First-principles data

## YHf2Sn (Cmcm, no. 63)
DFT (r2SCAN) results
ρλ product along the least favorable axis: 105 ×10⁻¹⁶ Ω m²
transport spin polarization: 4 %

## Pt5AlSb (P4/mmm, no. 123)
DFT (r2SCAN) results
ρλ product along the least favorable axis: 49.9 ×10⁻¹⁶ Ω m²

## Ag2SbSe2S (Cmc21, no. 36)
r2SCAN+rVV10 results
ρλ product along the least favorable axis: 33.7 ×10⁻¹⁶ Ω m²

## Co4Ni8Pt (C2/m)
DFT (r2SCAN) results
ρλ product along the least favorable axis: 11.3 ×10⁻¹⁶ Ω m²
transport spin polarization: 72 %

## Sc3IrGa3Ge2 (P-62m, no. 189)
DFT (r2SCAN) results
ρλ product along the least favorable axis: 35.5 ×10⁻¹⁶ Ω m²

## Sc3Co4Ga2 (C2/m, no. 12)
DFT (r2SCAN) results
ρλ product along the least favorable axis: 32.7 ×10⁻¹⁶ Ω m²
transport spin polarization: 45 %

## Pt2AuB2 (I4/mmm)
DFT (r2SCAN) results
ρλ product along the least favorable axis: 26.7 ×10⁻¹⁶ Ω m²

## BaNbRhAs2 (I-4m2, no. 119)
DFT (r2SCAN) results
ρλ product along the least favorable axis: 58.3 ×10⁻¹⁶ Ω m²

## La2HfIn9 (P4/mmm)
DFT (r2SCAN) results
ρλ product along the least favorable axis: 24.0 ×10⁻¹⁶ Ω m²

## Ru2IrO6 (P321)
DFT (r2SCAN) results
ρλ product along the least favorable axis: 76.9 ×10⁻¹⁶ Ω m²
transport spin polarization: -16 %

## SrC6 (P63/mmc, no. 194)
DFT (r2SCAN) results
ρλ product along the least favorable axis: 36.9 ×10⁻¹⁶ Ω m²

## TiVAs2 (P-3m1, no. 164)
DFT (r2SCAN) results
ρλ product along the least favorable axis: 30.5 ×10⁻¹⁶ Ω m²

## Sr2Co3RuGe4 (P-4m2, no. 115)
DFT (r2SCAN) results
ρλ product along the least favorable axis: 29.7 ×10⁻¹⁶ Ω m²

## Ta4BSe5 (C2/m, no. 12)
DFT (r2SCAN) results
ρλ product along the least favorable axis: 193 ×10⁻¹⁶ Ω m²

## La5Pb3I (P63/mcm, no. 193)
DFT (r2SCAN) results
ρλ product along the least favorable axis: 91.2 ×10⁻¹⁶ Ω m²
transport spin polarization: 89 %

## CaRh3As2 (C2/m, no. 12)
DFT (r2SCAN) results
ρλ product along the least favorable axis: 94.7 ×10⁻¹⁶ Ω m²

## Ti3Co5P4 (Pm, no. 6)
DFT (r2SCAN) results
ρλ product along the least favorable axis: 72.7 ×10⁻¹⁶ Ω m²
transport spin polarization: 26 %

## Y3TiNi8 (R3m, no. 160)
DFT (r2SCAN) results
ρλ product along the least favorable axis: 26.0 ×10⁻¹⁶ Ω m²

## Ba2Sr2Sn15 (R-3m, no. 166)
DFT (r2SCAN) results
ρλ product along the least favorable axis: 27.2 ×10⁻¹⁶ Ω m²

## VWCoIr (Pmmm, no. 47)
DFT (r2SCAN) results
ρλ product along the least favorable axis: 20.7 ×10⁻¹⁶ Ω m²

## CaYMn2O6 (Pmn21, no. 31)
r2SCAN+U results
ρλ product along the least favorable axis: 49.1 ×10⁻¹⁶ Ω m²
transport spin polarization: 100 %

## MoPt5Zn4 (P4/mmm, no. 123)
DFT (r2SCAN) results
ρλ product along the least favorable axis: 17.3 ×10⁻¹⁶ Ω m²

## Sc3Bi2Se (Fddd)
DFT (r2SCAN) results
ρλ product along the least favorable axis: 28.8 ×10⁻¹⁶ Ω m²

## CaMg14Zr (P-6m2, no. 187)
DFT (r2SCAN) results
ρλ product along the least favorable axis: 22.8 ×10⁻¹⁶ Ω m²

## TiNbCo2 (P4/mmm)
DFT (r2SCAN) results
ρλ product along the least favorable axis: 13.2 ×10⁻¹⁶ Ω m²
transport spin polarization: 27 %

## ZrPd2Pt5 (I4/mmm, no. 139)
DFT (r2SCAN) results
ρλ product along the least favorable axis: 20.4 ×10⁻¹⁶ Ω m²

## Al4Si (I4/m, no. 87)
DFT (r2SCAN) results
ρλ product along the least favorable axis: 5.55 ×10⁻¹⁶ Ω m²

## Mg2Zr4Ti (Cmmm, no. 65)
DFT (r2SCAN) results
ρλ product along the least favorable axis: 37.7 ×10⁻¹⁶ Ω m²

## PdTeSe4 (C2/m, no. 12)
r2SCAN+rVV10 results
ρλ product along the least favorable axis: 190 ×10⁻¹⁶ Ω m²

## Ag3AuIn2 (Cmmm, no. 65)
DFT (r2SCAN) results
ρλ product along the least favorable axis: 10.4 ×10⁻¹⁶ Ω m²

## Sc4AsO2 (Cccm, no. 66)
DFT (r2SCAN) results
ρλ product along the least favorable axis: 78.8 ×10⁻¹⁶ Ω m²

## Ir3PdGe4 (Pm, no. 6)
DFT (r2SCAN) results
ρλ product along the least favorable axis: 52.1 ×10⁻¹⁶ Ω m²